Calculated properties

Al₅AsN₂PSb (Cm, no. 8); HSE06 (remark: doubtful: the cells may differ in a second way, such as a distortion that only some of them made, so their differences needn't come from the stated change); N(E) within ~0.2 eV of E_F: 0.151 states/eV per atom
bronze-phase titania; r2SCAN+D3(BJ); mean electronic dielectric constant ε_∞: 5.533; polarization-averaged long-wavelength refractive index: 2.352 [experiment: TiO2 (anatase, I41/amd): refractive index 2.55 (visible); TiO2 (rutile, P42/mnm): electronic permittivity 7.37 (weighted mean over directions)]
Br₄CuIn (I4̄, no. 82); r2SCAN; lowest optical phonon frequency at Γ (imaginary shown as negative): 43.42 cm^-1; Tr(κ_L)/3 at 300 K: 0.392 W/(m K); κ_L (⊥ c, 300 K): 0.312 W/(m K); phonon thermal conductivity along the c-axis at 300 K: 0.552 W/(m K); average κ_L at 300 K (isotopically pure): 0.392 W/(m K)
Ca4Pd4MgZn (C2/m); HSE06; volume per atom: 22.4 Å^3/atom